DFT results

According to HSE06, Ga_{As}–Ga_{As} in zinc-blende GaAs in #216 (charge 0, spin 1, about Cs symmetry, nucleus: As with 4 Ga at 2.45 to 2.48 Å, 3.92 Å from the atom with the most spin, mean of 2 alike) (remark: the ground state is unsure) has a quadrupole coupling eQVzz/h of ⁷⁵As of 9.23 MHz, a field-gradient asymmetry η of 0.80, a net spin on the atom (in its Voronoi cell) of 0.037 electrons, a net s spin on the atom (in its PAW sphere) of 0.002 electrons and a net p spin on the atom (in its PAW sphere) of 0.020 electrons.